Q: What does HSE03 give for a nanosheet of HfSeTe (+1.2% biaxial strain in its plane)?
A: The E_vac − E_VBM is 5.08 eV.

Q: What does r2SCAN give for Hf2NbN3 in I4/mmm (+1.2% uniaxial strain along [001])?
A: The volume is 11.4 Å^3/atom.

Task: estimate the r2SCAN result for a sheet of CuInP2Se6 (-1% uniaxial strain along a shortest lattice vector).
Answer: electron affinity (EA) 4.22 eV

Q: What does r2SCAN give for a nanosheet of GeSb₂Se₂Te₂ (remark: doubtful)?
A: The electron affinity (EA) is 5.30 eV.